compound, system, method, remark, isotropic hyperfine parameter a(⁶⁹Ga) [MHz], axial hyperfine coupling constant b of ⁶⁹Ga (with A∥ = a + 2b) [MHz]
GaN, "Ca_Ga–Al_Ga, charge +1, spin 1, about C1 symmetry, nucleus: Ga with 4 N at 1.92 to 1.96 Å, 1.96 Å from the atom with the most spin, mean of 2 alike", DFT-HSE06, the isotropic part lacks core polarization, -50.8, 0.97